Q: What does r²SCAN+rVV10 give for Mo(CO)6 on Si0.5Ge0.5(100)-(2×1):Cl, one Cl on every dimer atom (coverage 0.82 × 10¹⁴ cm⁻², molecular state) (remark: one random arrangement of the alloy)?
A: The shortest nonbonded distance from adsorbate O to surface Ge is 3.29 Å and the largest change in Mo-C bond length on adsorption is -0.014 Å.